{"formula": "FeN2Se2", "sg": "C2/m", "xc": "r²SCAN+rVV10", "nearest neighbours (N–N) [Å]": 1.09, "nearest neighbours (Fe–Se) [Å]": 2.41}